Calculated properties

| Crystal | Space group | System | Theory | Remark | Result | measured |
|---|---|---|---|---|---|---|
| CoZr2O5 | Cmcm, orthorhombic | - | r2SCAN+U | - | net spin moment 0.00 μ_B/atom | - |
| MgCd8Zn7Te12Se4 | P1, triclinic | - | HSEsol | - | calculated band gap including spin-orbit coupling 1.49 eV; theoretical density 5.67 g/cc; formation energy with respect to competing phases 33 meV atom⁻¹ | - |
| BaTeSe2 | Pm, monoclinic | - | r2SCAN+rVV10 | - | formation energy per atom -1.23 eV per atom | - |
| Pd8Sn2As | P4/mmm | (001) surface | DFT-LDA | - | work function 5.48 eV | - |
| PrPdIn5 | P4/mmm, tetragonal | (001) surface plane | r²SCAN | - | surface formation energy 0.81 J/m² | - |
| Hf2N2S | P-3m1 | - | r²SCAN | - | theoretical density 9.73 g/cc; formation energy with respect to competing phases 15 meV atom⁻¹; cohesive energy E_c 7.03 eV per atom | - |
| ThNBr | P4/nmm | (001) surface | the study of adsorption in HSE06 (starting from r2SCAN+rVV10's structures) | - | adsorption energy E_ads of H at the HSE06 level 2.22 eV | - |
| Y3Fe2Ga3O12 | Ia-3d | - | HSE | - | calculated band gap E_g 4.06 eV | - |
| HgZnSeS | R3m, rhombohedral | - | r2SCAN+rVV10 | - | incompressibility 65 GPa | - |
| Cs3Ca2F7 | I4/mmm, tetragonal | - | r2SCAN+rVV10 | - | volume 19.8 A^3/atom | - |
| alpha-NaFeO2 | R-3m | - | r2SCAN+U | - | G 81 GPa; Young's modulus (Y) 200 GPa | - |
| Hf2Al | I4/mcm, tetragonal | (332) surface plane | r²SCAN | - | work function 4.17 eV | - |
| Sn4P3 | R-3m, rhombohedral | - | GGA-PBEsol | - | G 39 GPa; Young's modulus (Y) 97 GPa | - |
| Y3Mg2Tl | P-3m1, trigonal | - | r²SCAN | - | theoretical density 5.29 g/cc; formation energy with respect to competing phases 15 meV atom⁻¹; cohesive energy E_c 3.24 eV per atom; DOS(E_F) 0.78 per eV per atom | - |
| W2Mo3Si3 | Ibam | - | r²SCAN | - | theoretical density 10.80 g/cc; formation energy with respect to competing phases 19 meV atom⁻¹; cohesive energy E_c 6.15 eV per atom; DOS(E_F) 0.47 per eV per atom | - |
| Cu3As | Pm-3m, cubic | (111) surface plane | r²SCAN | - | E_ads(H) from r2SCAN -0.55 eV; E_ads(O) from r2SCAN 0.67 eV; E_ads(H) − E_ads(O) (r2SCAN) -1.22 eV | - |
| ScSbSe3 | P21/m | - | r2SCAN+rVV10 | - | net spin moment 0.00 μ_B/atom | - |
| Fe7Co4Ga | Cmmm, orthorhombic | - | r²SCAN | - | G 104 GPa; Young's modulus (Y) 264 GPa | - |
| Ag3ZnIn3 | R-3, rhombohedral | - | r²SCAN | - | net spin moment 0.00 μ_B/atom | - |
| NbReSi | Ima2 | - | r²SCAN | - | volume 15.0 A^3/atom | - |
| TiTa3O6 | R-3 | - | r2SCAN+rVV10 | - | volume 12.9 A^3/atom | - |
| MgSb2Se4 | Cmc21 | - | HSE | - | calculated lowest direct bandgap 1.75 eV; calculated band gap including spin-orbit coupling 1.53 eV | - |
| BaY2Se4 | Pnma, orthorhombic | - | HSE | - | calculated band gap E_g 2.21 eV | - |
| La4IrAg | F-43m, cubic | - | r²SCAN | - | formation energy per atom -0.44 eV per atom | - |
| Ag6SiO4(SO4) | I41/amd, tetragonal | - | derived from HSE06, and from the study of doping limits (r2SCAN, against HSE06's band edges) | - | energy difference between the n-type and p-type doping limits 1.74 eV | - |
| Ni5ZrO4(BO3)2 | Pnma, orthorhombic | neutral O vacancy defect (Vac(O)) | r2SCAN+U | - | M_tot(with vacancy) − M_tot(pristine) 0.00 Bohr magnetons | - |
| pyrochlore Lu2Ru2O7 | - | (211) surface plane, on: cation | r²SCAN | with the NH3 split | energy change upon NH3 adsorption on a metal or metalloid ion -2.51 eV | - |
| Th5NiBi3 | P63/mcm, hexagonal | - | r²SCAN | - | formation energy per atom -0.63 eV per atom | - |
| Eu | Cmme, orthorhombic | (001) surface plane | r2SCAN+rVV10 | - | work function 2.90 eV | Eu (bcc, Im-3m): work function = 2.5 eV |
| ScIn2 | Cmmm, orthorhombic | (131) surface plane | r²SCAN | - | adsorption energy of intact H2O (r²SCAN) -0.86 eV | - |
| cubic antiperovskite Sr3BiN | - | - | r2SCAN+rVV10 | - | theoretical density 5.73 g/cc; formation energy with respect to competing phases -175 meV atom⁻¹; cohesive energy E_c 3.73 eV per atom | - |
| Ag2HgSnTe3S | Cm | (010) surface | RPBE | relaxed again to an a axis 9% longer than its try's | H adsorption energy (RPBE) 0.49 eV | - |